Simulation summary

Ta substituting for Hf in Hf4RuRh3 [I4/mmm] (1 in 16) was studied in r2SCAN, where its D(E) averaged from about 0.4 eV below to about 0.4 eV above EF equals 0.759 states/eV per atom.